HfPtS4 (P2/m), 2D sheet, thickness of 2 layers | rev-vdW-DF2 | theoretical energy gap 0.99 eV
Si2CGe (R3m), neutral C_{Si} center (next to 1 C), 28-atom cell, μ_i = μ_i(pure element) | PET-MAD-S 1.6 (machine-learned potential) | energy of formation 0.24 eV
rutile TiO2 (P42/mnm), (101) facet, 9.9-Å-thick slab | r2SCAN | theoretical energy gap 2.53 eV; vs experiment: bulk TiO2 (rutile, P42/mnm): band gap = 3.03 eV (direct forbidden)
Cd2InGa3S8 (C2) | r2SCAN+D3(BJ) | hole effective mass m_h* harmonically averaged over directions 0.622 m_e
HfSiO4 (Cmmm), (010) surface, 6.5 Å film | LDA (remark: doubtful: it includes the strain energy of another functional's geometry) | surface energy γ 1.43 J/m2
demicheleite-(I) (BiSI) (Pnma), (010) facet, 4.2-Å-thick slab | MACE-MPA-0+D3(BJ) (machine-learned potential) | surface energy γ 0.31 J/m2
ReSTe (F-43m), (001) facet, 5.0-Å-thick slab | PET-MAD-S 1.6 (machine-learned potential) | surface energy γ 0.64 J/m2
ZrTiSi4 (F222), (110) facet, 4.2-Å-thick slab | PBEsol | mean nearest-neighbour distance 2.460 Å | geometric slab thickness excluding atomic radii 2.994 Å | shortest interatomic distance d_min 2.385 Å